* non-crystalline Ga-Zn oxide of metal composition Ga:Zn = 5:1, O atom (bonded to 3 Ga; 3.43 Å from the defect) at interstitial H (charge -1; as H on metal; nearest metals Ga at 1.6 Å, Ga at 2.4 Å, Ga at 2.9 Å, Ga at 3.0 Å and Zn at 3.1 Å): HSE06 on r2SCAN geometries (remark: such values missed their lab check; a learned potential made the glass; usually not the lowest form at this charge) oxygen-17 quadrupolar coupling C_Q 5.94 MHz
* one molybdenum atom incorporated on the iridium sublattice of IrAl at 0.3 Å below the Al/Ir-terminated (110) face: rev-vdW-DF2 (remark: this method missed its lab check on pure metals; run without spin, though it may be magnetic) E$_{sub}$ (Mo replacing Ir, solid Mo and Ir as references) 1.96 eV, E$_{seg}$ (vs. equivalent site 4.4 Å deep, negative when this site is preferred) -0.20 eV
* isolated system of one neutral aluminum atom and one neutral antimony atom, lowest-lying state found, classical elastic scattering, repulsive part of the interaction, vs. relative kinetic energy: scalar-relativistic CCSD(T) (remark: not checked against measurements; the basis may hold a barely bound electron too tightly) diffusion cross-section Q⁽¹⁾ at E = 3000 eV 0.566 Å²
* HF adsorbed on GaN(10-10) carrying a single OH on every top-layer Ga and a single H on every top-layer N, non-dissociative adsorption, θ = 1.01 nm⁻²: HSE06-D3//r2SCAN+rVV10 (remark: not checked against measurements) adsorption energy (negative if bound) -0.77 eV
* platinum [Fm-3m], brittle cleavage parallel to the (110) crystallographic plane, interlayer spacing 1.39 Å at the cleavage plane: r2SCAN meta-GGA (remark: a lower, probably false magnetic state was set aside) areal density of broken bonds 54.7 per nm², P-wave modulus perpendicular to the plane 336 GPa
* Al5Mo [R-3c], Al vacancy, the 18e Al site: r2SCAN meta-GGA ΔV$_{rel}$, 192-site supercell -4.4 Å3, distance from the vacancy to the nearest Al atom 2.54 Å
* clean AlAs(110), gain peak (mostly the antisymmetric C-H stretch of CH3 bonded to C; the highest in wavenumber of 3 such) in the infrared difference spectrum (after less before, reacting groups only, field normal to the surface, 20 cm-1 line width) of the step AsH2C(CH3)3(g) → AsHC(CH3)3* + H* (at two bonded surface atoms (bare Al and bare As)), 1.4 nm² cell: r2SCAN+rVV10 (remark: the product may have lower forms) ν̃_harm 3081 cm-1
* aqueous etch step in which HF and H$_3$O⁺ together break the Si-O bond of the Ga-silicate cluster Si(OH)$_3$-OGa(OH)$_2$(H$_2$O), 1 M pre-complexed etchant, +3 explicit H2O, associative route: r2SCAN-D4/SMD//B3LYP-D4 (remark: this method missed its lab check; the change with temperature is unreliable; the metal has fewer neighbors than in many solids, so may react far more easily than its film; the metal may hold too few waters; forms with a further bridge, which can be much lower, were left out) log₁₀(k$_{TST}$/s⁻¹) per bond (80 °C, [preassociated etchant] = 1 M) 5.0
* HCOOH* → COOH* + H* on EtCp-precovered Ru(0001) (1.9 EtCp/nm²), lateral cell area: 1.59 nm²: rev-vdW-DF2 (remark: not checked against measurements) ΔE$_r$ (each adsorbed species calculated separately) -0.81 eV
* iridium [Fm-3m], isolated 0.68 nm thick (110) slab, number of atomic layers N = 5: RPBE on rescaled r2SCAN geometries (remark: functionals differ widely on its moments) N(E$_F$) 1.80 states/(eV atom)
* HfZrO4 [P21], interstitial Si, an ordered alloy: r2SCAN meta-GGA (remark: the guest may have taken a host atom's site) r$_{min}$(Si–Zr), charge state q = -4 2.42 Å
* the reaction MoO2Cl2* + Si* → MoO2Cl* + SiCl* on Mo(110): harmonic transition-state theory on rev-vdW-DF2 (remark: this method missed its lab check on barriers; only an estimate, as no saddle converged) log10 of the forward rate constant in s⁻¹ at 200 °C, per site at unit coverages -2.3, log10 of the forward rate constant in s⁻¹ at 300 °C, per site at unit coverages 0.4, log10 of the forward rate constant in s⁻¹ at 400 °C, per site at unit coverages 2.2, log10 of the reverse rate constant in s⁻¹ at 300 °C, per site at unit coverages 4.0
* Σ77 (645)[11-2] symmetric tilt grain boundary in fcc Al: DFT (PBEsol) (remark: not checked against measurements) separation energy 1.62 J/m²
* monoclinic HfO2 [P21/c], Ag on Hf's site, net spin 0 μB at charge +1 and 1 μB at charge 0: DD-r2SCAN (remark: one charge is never the lowest (negative U); from an extrapolated curve; such values missed their lab check) E$_{rel}$ (q = +1, from the q = 0 geometry) 4.45 eV
* the gas-phase dissociative electron attachment e⁻ + Rh(allyl)2 → Rh(allyl) + allyl⁻: B2GP-PLYP-D3(BJ)//ωB97X-D3(BJ) (remark: not checked against measurements) thermochemical threshold at 0 K 2.09 eV
* the gas-phase dissociative ionization e⁻ + PO2 → PO⁺ + O + 2 e⁻: r2SCAN-D4//ωB97X-D3(BJ) (remark: not checked against measurements) thermochemical threshold at 0 K 14.05 eV